HSE06 predicts that Mg₂FeH₆ [Fm3̄m, cubic] has a calculated Eg^dir of 4.25 eV. HSE06 gives La7Zr5Os3O28 [R-3m] a calculated Eg^dir of 2.16 eV. HSE06 gives Cd2Sb2O7 [P3121] a calculated Eg^dir of 2.66 eV and a calculated band gap including spin-orbit coupling of 2.63 eV. r2SCAN+rVV10 gives Sn₃SiO₅ [Pbcm, orthorhombic] a calculated Eg^dir of 1.07 eV.